Simulation summary

compound; symmetry; system; method; remark; result; measured
hexagonal Ta2Nb2MoP5; P-6m2; P-6m2 ordered phase, 20% dissimilar pairs; PET-OMAD-S (machine-learned potential); -; ΔEf -0.99 eV/atom; -
trigonal Mo3Sn2S3Se7; P3m1; -; r²SCAN+rVV10; -; ΔEf -0.42 eV/atom; -
MgMnRu4Ga2; Immm; -; OFR2; -; magnetic moment 0.24 μB/atom; -
trigonal CaYPd2Sn2; P-3m1; -; rev-vdW-DF2; -; D(E) averaged from about 0.2 eV below to about 0.2 eV above EF 0.473 states/eV per atom; -
Pd4In3; I4/mmm; -; r2SCAN; -; "ρ 10.31 g/cm3; mean NN distance 2.746 Å; length of lattice vector a 3.502 Å; unit-cell parameter c 20.23 Å; mean Pd-site bond distance (CN = 10) 2.862 Å"; -
tetragonal LaCoBi2; P4/nmm; -; PBEsol; -; "ρ 10.19 g/cm3; mean NN distance 2.915 Å; length of lattice vector a 4.523 Å; unit-cell parameter c 9.813 Å; average distance from the Bi site to the atoms in its nearest-neighbour shell 3.110 Å"; -
cubic Pt7Cu; Fm-3m; under 2.5 GPa; LDA; -; D(E) averaged from about 0.2 eV below to about 0.2 eV above EF 1.194 states/eV per atom; -
trigonal RbPdAu3C6N6; P312; -; PBEsol; -; ΔEf 0.37 eV/atom; -
Ca2AuC; Cmcm; -; r2SCAN; -; "ρ 5.693 g/cm3; mean NN distance 2.643 Å; length of lattice vector a 3.522 Å; b-axis length 19.05 Å; unit-cell parameter c 5.029 Å; mean C-site bond distance (CN = 6) 2.562 Å"; -
KH2PO3S; Cm; -; GW (G0W0@PBE); -; computed E_gap 7.35 eV; -
triclinic C16H4F6P2Se2; P-1; under 6 GPa; PET-OMAD-S+D3(BJ) (machine-learned potential); doubtful: it relaxed to a cell whose proportions differ from the given one's by over 8%; cell volume per atom 9.9 Å³/atom; -
Hf3N4; Pnma; -; PBEsol; -; computed E_gap 0.92 eV; "Hf3N4 (cubic Th3P4 type, I-43d): band gap = 1.8 eV (nearly direct; spectroscopy combined with theory, soft X-ray spectroscopy)"
rhombohedral TaSn2S6; R-3; -; LDA; -; D(E) averaged from about 0.2 eV below to about 0.2 eV above EF 0.232 states/eV per atom; -
tetragonal CdPb4Se5; I4/mmm; at the lattice parameters of CdSn4Se5; HSE12s; -; computed Eg^dir 0.794 eV; -
tetragonal Zn5In2Se8; I-4m2; -; r²SCAN0; -; computed E_gap 2.86 eV; -
monoclinic Sr2AgTl; P2_1/m; -; r2SCAN; -; "ρ 5.924 g/cm3; mean NN distance 3.179 Å; b-axis length 4.883 Å; interaxial angle β in the conventional cell 108.6 °; mean Tl-site bond distance (CN = 2) 2.943 Å"; -